Computed values

tetragonal Ga1 Ni2 Pt1 (I-4m2) by PET-OMat-S (machine-learned potential) → Voigt–Reuss–Hill shear modulus 58.18 GPa, Hill-averaged Young's modulus 158.2 GPa, stiffness matrix element C11 241.6 GPa, stiffness matrix element C12 148.0 GPa, stiffness matrix element C13 169.8 GPa, stiffness matrix element C33 233.6 GPa
orthorhombic ordered TiTa<sub>0.5</sub>Nb<sub>1.5</sub>Mo<sub>5</sub> (Pmmm) by MACE-MPA-0 (machine-learned potential) → Voigt–Reuss–Hill shear modulus 76.12 GPa, Hill-averaged Young's modulus 206.8 GPa, highest Gamma-point phonon wavenumber of the calculated cell 255.8 1/cm, E<sub>mix</sub> (ref. TiTa<sub>2</sub>Mo<sub>5</sub> and TiNb<sub>2</sub>Mo<sub>5</sub>, both I4/mmm) 0.465 meV atom⁻¹, Poisson's ratio (Hill) 0.358, longitudinal acoustic velocity (polycrystalline average) 5.996 km/s
RuCoNi (C2/m) by MACE-MPA-0 (machine-learned potential) → Voigt–Reuss–Hill shear modulus 121.3 GPa, Hill-averaged Young's modulus 309.5 GPa, Poisson's ratio (Hill) 0.276, longitudinal acoustic velocity (polycrystalline average) 6.244 km/s, transverse elastic wave velocity in the polycrystal 3.473 km/s, θ<sub>D</sub> from the mean sound velocity 502.4 K
Mo3Ga2B2 (Immm) by SevenNet-0 (machine-learned potential) → Voigt–Reuss–Hill shear modulus 55.54 GPa, Hill-averaged Young's modulus 154.4 GPa, highest Gamma-point phonon wavenumber of the calculated cell 974.1 1/cm, Poisson's ratio (Hill) 0.390, longitudinal acoustic velocity (polycrystalline average) 5.984 km/s, transverse elastic wave velocity in the polycrystal 2.543 km/s
orthorhombic I3 K2 Na1 (Immm) by PET-OMat-S (machine-learned potential) → Voigt–Reuss–Hill shear modulus 6.00 GPa, Hill-averaged Young's modulus 15.31 GPa, Poisson's ratio (Hill) 0.276, longitudinal acoustic velocity (polycrystalline average) 2.486 km/s, transverse elastic wave velocity in the polycrystal 1.383 km/s, θ<sub>D</sub> from the mean sound velocity 131.4 K
Cs2In2As2O (C2/m) by MACE-MPA-0 (machine-learned potential) → Voigt–Reuss–Hill shear modulus 14.74 GPa, Hill-averaged Young's modulus 36.73 GPa, Poisson's ratio (Hill) 0.246, longitudinal acoustic velocity (polycrystalline average) 2.923 km/s, transverse elastic wave velocity in the polycrystal 1.696 km/s, θ<sub>D</sub> from the mean sound velocity 179.1 K
rhombohedral ordered Na<sub>0.5</sub>Li<sub>0.5</sub>MnCl<sub>3</sub> (R3) by SevenNet-0 (machine-learned potential) → Voigt–Reuss–Hill shear modulus 9.41 GPa, Hill-averaged Young's modulus 24.61 GPa, highest Gamma-point phonon wavenumber of the calculated cell 235.7 1/cm, E<sub>mix</sub> (ref. NaMnCl<sub>3</sub> and LiMnCl<sub>3</sub>, both R-3) 2.721 meV atom⁻¹, Poisson's ratio (Hill) 0.307, longitudinal acoustic velocity (polycrystalline average) 3.618 km/s
Cs2GeSeTe (P21/m) by SevenNet-0 (machine-learned potential) → Voigt–Reuss–Hill shear modulus 4.09 GPa, Hill-averaged Young's modulus 10.51 GPa, Poisson's ratio (Hill) 0.285, longitudinal acoustic velocity (polycrystalline average) 1.859 km/s, transverse elastic wave velocity in the polycrystal 1.019 km/s, θ<sub>D</sub> from the mean sound velocity 94.40 K
MgBe2Se3 (Cc) by MACE-MPA-0 (machine-learned potential) → Voigt–Reuss–Hill shear modulus 31.43 GPa, Hill-averaged Young's modulus 80.79 GPa, Poisson's ratio (Hill) 0.285
Ga2Se5 (I4/m) by PET-MAD-S 1.6 (machine-learned potential) → Voigt–Reuss–Hill shear modulus 21.61 GPa, Hill-averaged Young's modulus 50.23 GPa, stiffness matrix element C11 53.46 GPa, stiffness matrix element C12 -4.51 GPa, stiffness matrix element C13 14.15 GPa, stiffness matrix element C33 83.16 GPa
tetragonal Fe4 Mo1 (I4/m) by EAM (force field) → Voigt–Reuss–Hill shear modulus 83.23 GPa, Hill-averaged Young's modulus 217.0 GPa, stiffness matrix element C11 290.0 GPa, stiffness matrix element C12 108.9 GPa, stiffness matrix element C13 150.3 GPa, stiffness matrix element C33 259.9 GPa
rhombohedral Ba1 O2 Tl2 (R-3m) by SevenNet-0+D3(BJ) (machine-learned potential) → Voigt–Reuss–Hill shear modulus 6.85 GPa, Hill-averaged Young's modulus 19.22 GPa, Poisson's ratio (Hill) 0.402